* cubic diamond (carbon): r²SCAN theoretical band gap 4.36 eV [lab value: band gap = 5.47 eV (diamond II)]
* Gd2Fe12P7 (space group P-6, hexagonal): PBE+U largest spin moment on one atom 6.880 μB
* NaV2TiF11 (space group C2/m, monoclinic): PBE+U magnetic moment 0.00 μB/atom
* PdNiGeSi (space group P4mm, tetragonal): rSCAN theoretical band gap 0.00 eV